Computed values

With r2SCAN+rVV10, we obtain for Mn3Fe (Pm-3m) a density of states within about 0.2 eV of the Fermi level of 1.411 states/eV per atom and a mean Fermi velocity of 3.195 10⁵ m/s.
With HSE12s, we obtain for ZrNi2Cu (I-4m2) a density of states within about 0.2 eV of the Fermi level of 0.215 states/eV per atom and a mean Fermi velocity of 7.533 10⁵ m/s.
With r2SCAN meta-GGA, we obtain for Pt2Si (I4/mmm) (-2% uniaxial strain along [001]) a density of states within about 0.2 eV of the Fermi level of 0.281 states/eV per atom, a mean Fermi velocity of 9.394 10⁵ m/s, a Drude plasma energy (mean over directions) of 7.175 eV, a Drude plasma energy (in the basal plane) of 6.147 eV, a Drude plasma energy (along c) of 8.879 eV and a resistivity times mean free path, ρλ (mean over directions) of 10.84 10⁻¹⁶ Ω m².
Calculations on TiPtAg (P4/nmm) with DFT (PBEsol) yield a density of states within about 0.2 eV of the Fermi level of 0.437 states/eV per atom, a shear modulus (Hill average) of 52.02 GPa, a Young's modulus (Hill average) of 141.3 GPa, an elastic constant C11 of 202.3 GPa, an elastic constant C12 of 183.2 GPa and an elastic constant C13 of 115.5 GPa.
With r2SCAN meta-GGA, we obtain for Ag2ZnPbTe4 (I-42m) (at 1 GPa) a density of states within about 0.2 eV of the Fermi level of 0.286 states/eV per atom.
With vdW-DF-cx, we obtain for Fe2Co3Si (P-3m1) a density of states within about 0.2 eV of the Fermi level of 1.015 states/eV per atom, a spin polarisation near the Fermi level of -64.35 % and a largest spin moment on one atom of 2.714 μB.
Calculations on RuRh (P-6m2) with DFT-LDA yield a density of states within about 0.2 eV of the Fermi level of 1.056 states/eV per atom and a mean Fermi velocity of 4.732 10⁵ m/s.
With HSE06 hybrid DFT, we obtain for Cu3Te (Pm-3m) a density of states within about 0.2 eV of the Fermi level of 0.125 states/eV per atom.
With rev-vdW-DF2, we obtain for Sc3PtNi2 (P4/mmm) a density of states within about 0.2 eV of the Fermi level of 0.618 states/eV per atom.
With BLYP, we obtain for HfZrRh6 (P4/mmm) a density of states within about 0.2 eV of the Fermi level of 0.951 states/eV per atom.
Calculations on Ta2P (P-62m) with WC yield a density of states within about 0.2 eV of the Fermi level of 0.470 states/eV per atom.
With r2SCAN+SOC, we obtain for TaAuPtPd (I-4m2) a density of states within about 0.2 eV of the Fermi level of 0.735 states/eV per atom and a mean Fermi velocity of 2.675 10⁵ m/s.